* gas-phase reaction Sb(NEt2)3 + NH3 → Sb(NH2)(NEt2)2 + HNEt2: ωB97M(2)//PBE0-D3(BJ) (remark: not checked against measurements; the barrier from the reactants' complex may be much higher) ΔH^‡ at 298 K for one step, referenced to isolated reactants 79.0 kJ mol⁻¹
* metathesis reaction Ta(CH₃)₃Cl₂ + Si₂H₆ → TaH(CH₃)₃Cl + SiH₃SiH₂Cl in the gas phase: r2SCAN-D4//ωB97X-D3(BJ) (remark: not checked against measurements) 298 K activation enthalpy for the singlet channel measured from the separated-reactant asymptote 104.9 kJ mol⁻¹
* gas-phase reaction AlH(CH3)2 → AlH(CH2) + CH4: r2SCAN-D4//PBE0-D3(BJ) (remark: the same calculation in ωB97M-V missed its lab check on main-group barriers) activation enthalpy of an individual reaction step at 298 K 301.2 kJ mol⁻¹
* gas-phase reaction Ti(N(CH3)2)4 + cyclo[CH2SiH2CH2SiH2] → Ti(CH2SiH2CH2SiH2N(CH3)2)(N(CH3)2)3, second reactant: a molecular model of a carbosilane ring of two Si; surface modeled: a low-k organosilicate: PBE0-D3(BJ)//ωB97X-D3(BJ) (remark: not checked against measurements; another of the model's groups binds in the highest saddle, which may lie too low) 298 K activation enthalpy for the singlet channel measured from the separated-reactant asymptote 60.5 kJ mol⁻¹
* gas-phase reaction cyclo[C(CH2CH3)(SiI3)CHCHCHCH] → cyclo[C(CHCH3)CHCHCHCH] + SiHI3: CCSD(T)//PBE0-D3(BJ) (remark: the same calculation in ωB97M-V missed its lab check on main-group barriers) activation enthalpy of an individual reaction step at 298 K 296.2 kJ mol⁻¹
* homogeneous gas reaction RuO₄ + SiH₂Cl₂ → RuO₃(SiH₂ClO)Cl (addition route): r2SCAN-D4//ωB97X-D3(BJ) (remark: not checked against measurements) 298 K activation enthalpy for the singlet channel measured from the separated-reactant asymptote 98.5 kJ mol⁻¹
* gas-phase oxidative addition IrCp(CO) + HCl → IrHCpCl(CO): ωB97M-V//ωB97X-D3(BJ) (remark: this method missed its lab check on activation energies; strong spin-orbit coupling is left out) TS enthalpy relative to isolated reactants (triplet surface, T = 298 K) 20.7 kJ mol⁻¹
* the gas-phase reaction Ir(Me-amd)(cod) + NH3 → Ir(NH2)(cod) + HMe-amd, Me-amd: N,N'-dimethylacetamidinato, cod: 1,5-cyclooctadiene: r2SCAN-D4//PBE0-D3(BJ) (remark: not checked against measurements; the saddle lies below the separated products; the reactants first form a complex; the barrier from the reactants' complex may be much higher) ΔH^‡ at 298 K for one step, referenced to isolated reactants -21.1 kJ mol⁻¹
* gas-phase reaction HfCpCl3 + cyclo[OSiH2OSiH2OSiH2OSiH2] → Hf(OSiH2OSiH2OSiH2OSiH2(cyclo[CHCHCHCHCH]))Cl3, second reactant: a molecular model of a siloxane ring of four Si; surface modeled: silica: ωB97M-V//ωB97X-D3(BJ) (remark: not checked against measurements; another of the model's groups binds in the highest saddle, which may lie too low) 298 K activation enthalpy for the singlet channel measured from the separated-reactant asymptote 156.1 kJ mol⁻¹
* gas-phase reaction ZnMe2 + H2O → ZnMe(OH) + CH4: ωB97M-V//PBE0-D3(BJ) (remark: not checked against measurements; the barrier from the reactants' complex may be much higher) ΔH^‡ at 298 K for one step, referenced to isolated reactants 80.1 kJ mol⁻¹, Δ‡G (one step, 298 K, 1 bar, from separated reactants) 116 kJ mol⁻¹, Δ‡G (one step, 500 K, 1 bar, from separated reactants) 142 kJ mol⁻¹, Δ‡G (one step, 700 K, 1 bar, from separated reactants) 166 kJ mol⁻¹
* gas-phase reaction SnH3(NH2) → SnH2 + NH3: r2SCAN-D4//PBE0-D3(BJ) (remark: not checked against measurements) single-step barrier height in enthalpy at 298 K 185.2 kJ mol⁻¹
* gas-phase reaction HCl + Si(OCH3)(OSiH3)3 → CH3OH + SiCl(OSiH3)3, second reactant: a molecular model of a methoxy group; surface modeled: silica: r2SCAN-D4//ωB97X-D3(BJ) (remark: not checked against measurements) 298 K activation enthalpy for the singlet channel measured from the separated-reactant asymptote 64.5 kJ mol⁻¹